First-principles data

- Au4Cd2Sr (I4/mmm): r2SCAN meta-GGA magnitude of the Au quadrupole coupling constant 147 MHz, highest nuclear quadrupole resonance frequency of gold 82.3 MHz
- Al3AuRu2 (Cmmm): r2SCAN meta-GGA magnitude of the Au quadrupole coupling constant 394 MHz, highest nuclear quadrupole resonance frequency of gold 198 MHz
- AlGa2Y5 (I4/mcm): r2SCAN meta-GGA magnitude of the Al quadrupole coupling constant 2.28 MHz, highest nuclear quadrupole resonance frequency of aluminum 0.685 MHz
- Au2BaGe2Y (P-3m1): r2SCAN meta-GGA magnitude of the Ge quadrupole coupling constant 4.47 MHz, highest nuclear quadrupole resonance frequency of germanium 0.744 MHz
- Ba2GeIr3O12 (R-3m): r2SCAN meta-GGA magnitude of the Ge quadrupole coupling constant 0.603 MHz, highest nuclear quadrupole resonance frequency of germanium 0.101 MHz, principal component of the electric field gradient at the iridium site -24.5 ×10²¹ V/m², iridium electric field gradient (EFG) asymmetry parameter 0.12, magnitude of the Ir quadrupole coupling constant 482 MHz, highest nuclear quadrupole resonance frequency of iridium 242 MHz
- Fe3Ir3Rh (P6_3/m): r2SCAN meta-GGA magnitude of the Ir quadrupole coupling constant 37.8 MHz, highest nuclear quadrupole resonance frequency of iridium 19.7 MHz
- LaAuSbS (R-3m): r2SCAN+rVV10 magnitude of the Au quadrupole coupling constant 260 MHz, highest nuclear quadrupole resonance frequency of gold 130 MHz
- La2Fe3IrGe4 (P-4m2): r2SCAN meta-GGA magnitude of the Ir quadrupole coupling constant 16.5 MHz, highest nuclear quadrupole resonance frequency of iridium 9.31 MHz
- AuCo2Hf3 (P4/mmm): r2SCAN meta-GGA magnitude of the Au quadrupole coupling constant 123 MHz, highest nuclear quadrupole resonance frequency of gold 61.7 MHz
- ordered Ta2.5Nb0.5Ir (P-4m2): r2SCAN meta-GGA magnitude of the Ir quadrupole coupling constant 41.2 MHz, highest nuclear quadrupole resonance frequency of iridium 22.4 MHz
- 3C-IrO3Sr: r2SCAN meta-GGA magnitude of the Ir quadrupole coupling constant 182 MHz, highest nuclear quadrupole resonance frequency of iridium 92.9 MHz
- La2RuAu3Al4 (P-4m2): r2SCAN meta-GGA magnitude of the Ru quadrupole coupling constant 8.07 MHz, highest nuclear quadrupole resonance frequency of ruthenium 2.42 MHz
- CsHg2Rb3Sn2 (Pm): r2SCAN meta-GGA magnitude of the Hg quadrupole coupling constant 567 MHz, highest nuclear quadrupole resonance frequency of mercury 289 MHz
- OsP4Ru (P2/m): r2SCAN meta-GGA magnitude of the Os quadrupole coupling constant 852 MHz, highest nuclear quadrupole resonance frequency of osmium 460 MHz
- AuGe4La2Ni3 (P-4m2): r2SCAN meta-GGA magnitude of the Au quadrupole coupling constant 57.9 MHz, highest nuclear quadrupole resonance frequency of gold 28.9 MHz
- Ca3N3Os (P6_3/m): r2SCAN meta-GGA magnitude of the Os quadrupole coupling constant 700 MHz, highest nuclear quadrupole resonance frequency of osmium 350 MHz